Calculated properties

Crystal	Symmetry	System	Theory	Remark	Result
NbP	P-6m2	neutral Nb interstitial, 36-atom cell	WC	-	density of states within about 0.4 eV of the Fermi level 0.359 states/eV per atom
TaN	P63/mmc	C substituting for N, 1 in 18	PBE	-	density of states within about 0.4 eV of the Fermi level 0.203 states/eV per atom
HfAl3 (hafnium trialuminide)	C2/m	substitutional gallium on the aluminum site (site 1 of 3), 1 in 24	PBEsol	-	density of states within about 0.4 eV of the Fermi level 0.268 states/eV per atom
α-ThSi2-type lanthanum disilicide	-	substitutional indium on the silicon site, 1 in 20	r²SCAN	-	density of states within about 0.4 eV of the Fermi level 0.440 states/eV per atom
YHf2Zr	Pmm2	-	PBEsol	-	density of states within about 0.4 eV of the Fermi level 0.967 states/eV per atom
rhombohedral elemental phosphorus	-	-	r²SCAN+rVV10	-	density of states within about 0.4 eV of the Fermi level 0.187 states/eV per atom
NiGaS2Br2	Pmm2	neutral sulfur self-interstitial, 24-atom cell	rVV10	-	density of states within about 0.4 eV of the Fermi level 0.287 states/eV per atom; spin polarisation near the Fermi level 7.22 %; net spin moment of the cell 0.180 μB; largest spin moment on one atom 0.199 μB
RuCoNi2Si8	P4/mmm	substitutional gold on the nickel site, 1 in 4	PBE	-	density of states within about 0.4 eV of the Fermi level 0.265 states/eV per atom
Fe6GaBi	P-6m2	neutral Fe vacancy (site 2 of 2), 24-atom cell	r²SCAN	-	density of states within about 0.4 eV of the Fermi level 0.525 states/eV per atom; spin polarisation near the Fermi level -33.69 %; net spin moment of the cell 43.89 μB; largest spin moment on one atom 2.763 μB
Ta3Hf2C5	I4/mmm	O substituting for C (next to 6 Ta), 20% O	PBEsol+SOC	-	density of states within about 0.4 eV of the Fermi level 0.413 states/eV per atom
CuSrH3	Pm-3m	Pt substituting for Cu, 1 in 8	PBEsol	-	density of states within about 0.4 eV of the Fermi level 0.074 states/eV per atom
YCuAsP	P4/nmm	substitutional lead on the arsenic site, 12.5% Pb	LDA	doubtful	density of states within about 0.4 eV of the Fermi level 0.240 states/eV per atom
MoPt2	Immm	neutral molybdenum-site vacancy, 27-atom cell	PBEsol	-	density of states within about 0.4 eV of the Fermi level 0.673 states/eV per atom
Ti2Pd3Si2	R3m	Ge substituting for Si (11-fold site), 25% Ge	PW91	-	density of states within about 0.4 eV of the Fermi level 0.456 states/eV per atom
AgAlTe2 (silver aluminum ditelluride)	R-3m	-	PBE	-	density of states within about 0.4 eV of the Fermi level 0.316 states/eV per atom
TiCrB4	P6/mmm	-	WC	-	density of states within about 0.4 eV of the Fermi level 0.493 states/eV per atom; spin polarisation near the Fermi level 43.86 %; largest spin moment on one atom 1.344 μB
HfTi2N3	P-3m1	B substituting for N (next to 3 Hf and 3 Ti), 1 in 12	PBE	-	density of states within about 0.4 eV of the Fermi level 0.369 states/eV per atom
fcc gold	-	-	LDA	doubtful	density of states within about 0.4 eV of the Fermi level 0.266 states/eV per atom
TiSe2 (titanium(IV) selenide)	-	substitutional scandium on the titanium site in a sheet, 25% Sc	LDA	-	density of states within about 0.4 eV of the Fermi level 0.369 states/eV per atom
PtSeTe	P3m1	substitutional antimony on the tellurium site, 1 in 9	PBE	-	density of states within about 0.4 eV of the Fermi level 0.282 states/eV per atom
VTaC2	R-3m	-	LDA	-	density of states within about 0.4 eV of the Fermi level 0.417 states/eV per atom
HfReS2Se2	P-6m2	substitutional phosphorus on the selenium site, under +2.4% of biaxial strain in the (0001) plane (on the ordered crystal's own axes), 1 in 8	PBE	-	density of states within about 0.4 eV of the Fermi level 0.430 states/eV per atom
ZrZn2Al	P4/mmm	-	PBE	-	density of states within about 0.4 eV of the Fermi level 0.343 states/eV per atom
NiAsP	Pca2_1	-	PBEsol	-	density of states within about 0.4 eV of the Fermi level 0.222 states/eV per atom